When an O atom (bonded to 1 In and 2 Zn; 3.39 Å from the defect) at interstitial H (charge +1; as a hydroxyl; nearest metals Ga at 2.2 Å, Zn at 2.4 Å, Zn at 2.6 Å, Ga at 2.9 Å and In at 2.9 Å) in amorphous In-Ga-Zn oxide (In:Ga:Zn = 2:1:3) is calculated with HSE06 on r²SCAN geometries (remark: such values missed their lab check; a learned potential made the glass), the quadrupole coupling C_Q of ¹⁷O is 5.65 MHz.

When an O atom (bonded to 4 In at 2.14 to 2.15 Å) in non-crystalline In-Ga oxide of metal composition In:Ga = 3:1 (quenched sample no. 6, free of defects) is calculated with HSE06 on r²SCAN geometries (remark: such values missed their lab check; a learned potential made the glass), the quadrupole coupling C_Q of ¹⁷O is -2.09 MHz.

When In on Ir's site at the 1/2⟨110⟩ 60° dislocation in Ir (Fm-3m) (Burgers vector 1/2⟨110⟩, line along ⟨110⟩, glide plane (111), one defect per 8.1 Å of line) is calculated with PBEsol, the distance of its best site from the core's centre is 3.6 Å.

When Sb_N in aluminum nitride (charge +2, spin 1, about Cs symmetry, nucleus: Al with 3 N at 1.83 to 1.86 Å and 1 Sb at 2.48 Å, 2.48 Å from the atom with the most spin, mean of 2 alike) is calculated with PBEsol on HSE06 geometries, the quadrupole coupling eQVzz/h of ²⁷Al is 15.7 MHz and the net spin on the atom (in its Voronoi cell) is 0.092 electrons.